Calculated properties

FePd4Au5 (C2/m) was studied in DFT (r2SCAN), where its DOS at EF equals 0.53 per eV per atom.
Within DFT (r2SCAN), Ti3MoPt (Cmcm) is found to have a DOS at EF of 0.62 per eV per atom.